Computed values

According to r2SCAN, Rb$_{3}$TlCl$_{4}$ (I4/mmm) (+3% biaxial strain in the (100) plane) has a computed band gap of 4.27 eV.
At the vdW-DF-cx level, trifluorosilane (Cmc2$_{1}$) (at 6 GPa) (remark: without LO-TO splitting) shows a top optical phonon of 2365 cm-1.
According to r2SCAN, Pb4MgTeSe4 (I4/m) (remark: without LO-TO splitting) has a top optical phonon of 165 cm-1.
At the r2SCAN level, HfVN$_{2}$ (P$\bar{6}$) shows a resistivity from phonons at 300 K (in the basal plane) of 70.67 μΩ cm, a resistivity from phonons at 300 K (along c) of 116.3 μΩ cm, an electron-phonon coupling constant λ of 0.629 and an electrons' mean free path at 300 K of 1.754 nm.
At the MACE-MPA-0+D3(BJ) (machine-learned potential) level, lead hafnate (C2/m) shows a highest zone-centre vibration of the computed cell of 595.9 cm⁻¹.
According to PET-OMat-S (machine-learned potential), CaAgGa2Si (Imm2) has an energy of formation of -0.31 eV/atom.
At the PET-OMAD-S (machine-learned potential) level, Mg$_{6}$ZnO$_{7}$ (I4/mmm) (+0.8% biaxial strain in the (110) plane) shows an energy relative to the unstrained cell of 1.135 meV/atom and a mean in-plane stress, positive in tension of 2.392 GPa.
At the PBEsol level, BaSrN6Cl2 (Pm) shows a volume of 17.6 Å³/atom.
At the PBEsol level, TiTa2V3C3 (P3m1) shows a density of states within about 0.2 eV of the Fermi level of 0.652 states/eV per atom.
According to HSEsol, Mg3RhGa2 (Immm) (remark: doubtful: it relaxed to a cell whose proportions differ from the given one's by over 8%) has a lowest optical phonon at the zone centre (negative if imaginary) of 73.39 cm⁻¹.
At the PBEsol level, ordered ScAl$_{0.5}$In$_{1.5}$Se$_{3}$ (Cm) shows an energy of formation of -0.97 eV/atom.
At the MACE-MPA-0 (machine-learned potential) level, Sr3Sc2Ag2O5Se2 (I4/mmm) shows an energy of formation of -2.48 eV/atom.
According to PBEsol, Mn$_{4}$ZnAl (Cmmm) has a lowest optical phonon at the zone centre (negative if imaginary) of 189.4 cm⁻¹.
According to MS-B86bl, Cs$_{2}$MgPbS$_{4}$ (I$\bar{4}$2m) has an energy of formation of -0.87 eV/atom.
At the PBEsol level, CaPdF$_{5}$ (C2/c) shows a shear modulus (Hill average) of 25.15 GPa, a Young's modulus (Hill average) of 67.92 GPa, a Poisson's ratio (Hill average) of 0.350, a longitudinal speed of sound in a polycrystal of 5.389 km/s, a transverse speed of sound in a polycrystal of 2.585 km/s and an elastic Debye temperature of 349.2 K.
At the evGW@r2SCAN level, Sc2InAlN4 (Pm) (+0.5% biaxial strain in the (010) plane) shows a computed smallest direct gap of 3.314 eV.